{"compound": "O(2×2)/Ru(0001) surface with hcp-site O at 1/4 ML coverage", "system": "C atom (in C7H9Ru; bonded to 3 C and Ru) of the adsorbed product of the step Ru(EtCp)2 → Ru(EtCp)* + EtCp*, coverage 0.99 per nm²", "method": "r²SCAN on r²SCAN+rVV10 geometries", "remark": "the product may have lower forms", "Bader effective charge of carbon in the ground state [e]": -0.10, "Bader atomic charge q(C) in the core-hole final state, hole charge counted [e]": -1.19, "number of electrons gained by the adsorbate on core-hole formation from Bader analysis, which overestimates the charge transfer": 0.90}
{"compound": "silanol-terminated SiO2 (α-cristobalite, (101) face) with 4.9 single ≡Si–OH sites per nm²", "system": "C atom (in C6H14O3V; bonded to H, O and 2 C; one of 2 alike) of the adsorbed product of the step O-H* + VO(OiPr)3 → O-VO(OiPr)2* + iPrOH, coverage 0.61 per nm²", "method": "r²SCAN on r²SCAN+rVV10 geometries", "remark": "the product may have lower forms", "Bader effective charge of carbon in the ground state [e]": 0.45, "Bader atomic charge q(C) in the core-hole final state, hole charge counted [e]": -0.58, "number of electrons gained by the adsorbate on core-hole formation from Bader analysis, which overestimates the charge transfer": 0.12}
{"compound": "bare Al(111) surface", "system": "C atom (in C2H6N; bonded to 3 H and N; one of 2 alike) of the adsorbed product of the step SiMe3* → SiMe2* + Me* (earlier: SiMe3(NMe2) dissociates at its bond to NMe2), coverage 0.91 per nm²", "method": "r²SCAN on r²SCAN+rVV10 geometries", "remark": "the product may have lower forms", "Bader effective charge of carbon in the ground state [e]": 0.30, "Bader atomic charge q(C) in the core-hole final state, hole charge counted [e]": -0.81, "number of electrons gained by the adsorbate on core-hole formation from Bader analysis, which overestimates the charge transfer": 0.42}
{"compound": "bare Mo(110) surface", "system": "C atom (in C4H9S; bonded to 2 H, C and S) of reacted BuSH (split into C4H9S (on Mo) and H (on Mo)), coverage 0.89 per nm²", "method": "r²SCAN on r²SCAN+rVV10 geometries", "remark": "other products may be lower", "Bader effective charge of carbon in the ground state [e]": -0.09, "Bader atomic charge q(C) in the core-hole final state, hole charge counted [e]": -1.05, "number of electrons gained by the adsorbate on core-hole formation from Bader analysis, which overestimates the charge transfer": 0.71}
{"compound": "hydroxylated monoclinic HfO2(-111), with 2.3 terminal OH and 2.3 bridging OH per nm²", "system": "C atom (in C6H6N; bonded to H and 2 C; one of 5 alike) of the adsorbed product of the step OH* + aniline → NHPh* + H2O, coverage 0.76 per nm²", "method": "r²SCAN on r²SCAN+rVV10 geometries", "remark": "the product may have lower forms", "Bader effective charge of carbon in the ground state [e]": -0.11, "Bader atomic charge q(C) in the core-hole final state, hole charge counted [e]": -1.25, "number of electrons gained by the adsorbate on core-hole formation from Bader analysis, which overestimates the charge transfer": 0.17, "initial-state ΔBE(C 1s) range across like atoms (max − min) [eV]": 0.40}
{"compound": "bare NiSi(010), in the setting Pnma, whose b is the shortest axis", "system": "C atom (in CH3; bonded to 3 H, and to Si of the surface) of reacted AlMe2(OiPr) (split into C4H10AlO (on Ni and Si) and CH3 (on Si)), coverage 0.44 per nm²", "method": "r²SCAN on r²SCAN+rVV10 geometries", "remark": "the thin slab distorts; the surface is metastable, as it has a lower form; other products may be lower", "Bader effective charge of carbon in the ground state [e]": -0.68, "Bader atomic charge q(C) in the core-hole final state, hole charge counted [e]": -1.40, "number of electrons gained by the adsorbate on core-hole formation from Bader analysis, which overestimates the charge transfer": 0.42}
{"compound": "hydroxylated monoclinic ZrO2(-111), with 4.5 bridging OH per nm²", "system": "C atom (in C5H7O2; bonded to O and 2 C; one of 2 alike) of reacted acetylacetone (enol) (split into C5H7O2 (on Zr) and H (on O)), coverage 0.75 per nm²", "method": "r²SCAN on r²SCAN+rVV10 geometries", "remark": "other products may be lower; less sure, as electrons probably drifted into a level that the hole pulls down", "Bader atomic charge q(C) in the core-hole final state, hole charge counted [e]": -0.35, "number of electrons gained by the adsorbate on core-hole formation from Bader analysis, which overestimates the charge transfer": 0.23}
{"compound": "Al2Cu", "space_group": "No. 140", "system": "C in an interstitial position (C_i), most stable site, C next to 4 Al", "method": "r²SCAN", "C Bader charge [e]": -2.65, "V_Bader(C) [Å³]": 17.8}
{"compound": "bare Ir(111)", "system": "C atom (bonded to O and W; one of 4 alike) of intact adsorbed W(CO)6, coverage 0.98 per nm²", "method": "r²SCAN on r²SCAN+rVV10 geometries", "remark": "at best metastable, as a reacted form is lower", "Bader effective charge of carbon in the ground state [e]": 0.87, "Bader atomic charge q(C) in the core-hole final state, hole charge counted [e]": 0.24, "number of electrons gained by the adsorbate on core-hole formation from Bader analysis, which overestimates the charge transfer": 0.88, "initial-state ΔBE(C 1s) range across like atoms (max − min) [eV]": 0.17}
{"compound": "amorphous Al2O3 surface at a coverage of 7.2 OH per nm²", "system": "C atom (bonded to 3 H and N; one of 2 alike) of intact adsorbed SiMe3(NMe2), coverage 0.90 per nm²", "method": "r²SCAN on r²SCAN+rVV10 geometries", "remark": "one small patch, and a learned potential made the glass; the surface is metastable, as it has a lower form", "Bader effective charge of carbon in the ground state [e]": 0.29, "Bader atomic charge q(C) in the core-hole final state, hole charge counted [e]": -0.81, "number of electrons gained by the adsorbate on core-hole formation from Bader analysis, which overestimates the charge transfer": 0.09}
{"compound": "clean surface of InGaZnO4 in the amorphous phase", "system": "C atom (in C2H5S; bonded to 2 H, C and S) of reacted EtSH (split into C2H5S (on Zn) and H (on O)), coverage 0.86 per nm²", "method": "r²SCAN on r²SCAN+rVV10 geometries", "remark": "one small patch, and a learned potential made the glass; other products may be lower", "Bader effective charge of carbon in the ground state [e]": -0.04, "Bader atomic charge q(C) in the core-hole final state, hole charge counted [e]": -1.05, "number of electrons gained by the adsorbate on core-hole formation from Bader analysis, which overestimates the charge transfer": 0.23}
{"compound": "uncovered, distorted (100) face of TaN in its cubic phase", "system": "C atom (bonded to 3 H and C) of intact adsorbed EtSH, coverage 0.65 per nm²", "method": "r²SCAN on r²SCAN+rVV10 geometries", "remark": "the thin slab distorts; the surface is metastable, as it has a lower form", "Bader effective charge of carbon in the ground state [e]": 0.06}